First-principles data

crystal & symmetry & system & theory & calculated energy gap [eV] \\
\hline
GdLuO3 & No. 156 & superlattice period 1 + 1 & hybrid DFT (HSE06) & 5.69 \\